{"compound": "AsOBr3", "space_group": "Pnma", "method": "r2SCAN+D4", "density [g/cm³]": 3.55}
{"compound": "Na2La2V3O10", "space_group": "I4/mmm", "method": "r2SCAN+U", "density [g/cm³]": 5.21, "energy above competing phases [meV/atom]": 18}
{"compound": "Ti3AlRbO8", "space_group": "Amm2, no. 38", "method": "r²SCAN", "density [g/cm³]": 3.50, "energy above competing phases [meV/atom]": 26, "cohesive energy [eV/atom]": 6.34}
{"compound": "TcWCl7", "space_group": "C2/m, no. 12", "method": "r2SCAN+U", "density [g/cm³]": 3.73, "energy above competing phases [meV/atom]": 3}
{"compound": "SbCl5", "space_group": "P6_3/mmc, no. 194", "method": "rev-vdW-DF2", "density [g/cm³]": 2.65, "energy above competing phases [meV/atom]": 29}
{"compound": "Au2Mn", "space_group": "Pnma, no. 62", "method": "r²SCAN", "density [g/cm³]": 14.77, "energy above competing phases [meV/atom]": 51, "cohesive energy [eV/atom]": 3.61, "states at Fermi level [per eV per atom]": 0.36, "expt.": "Au2Mn (body-centred tetragonal, I4/mmm): density 15.33 g/cm³ (powder, Debye-Scherrer X-ray diffraction)"}
{"compound": "MgAu(CN)3", "space_group": "C2/m", "method": "r²SCAN", "density [g/cm³]": 3.80, "energy above competing phases [meV/atom]": 402, "cohesive energy [eV/atom]": 5.27}
{"compound": "Na2SrSn", "space_group": "F-43m", "method": "r²SCAN", "density [g/cm³]": 3.39, "energy above competing phases [meV/atom]": 40, "cohesive energy [eV/atom]": 2.19}
{"compound": "YSI", "space_group": "Pmmn", "method": "r2SCAN+rVV10", "density [g/cm³]": 4.03, "energy above competing phases [meV/atom]": -9, "cohesive energy [eV/atom]": 5.04, "expt.": "YSI (hexagonal): density 4.03 g/cm³ (X-ray density)"}
{"compound": "BeSiN2", "space_group": "Pca2_1, no. 29", "method": "r²SCAN", "density [g/cm³]": 3.25, "cohesive energy [eV/atom]": 5.91, "expt.": "BeSiN2 (wurtzite, P63mc): density 3.24 g/cm³ (calculated from lattice parameters, X-ray)"}
{"compound": "MoFe5Li4O10", "space_group": "P-1, no. 2", "method": "r2SCAN+U", "density [g/cm³]": 4.88, "energy above competing phases [meV/atom]": 29}
{"compound": "Ir2NbGdSb2", "space_group": "I-42d, no. 122", "method": "r²SCAN", "density [g/cm³]": 11.23, "cohesive energy [eV/atom]": 5.83}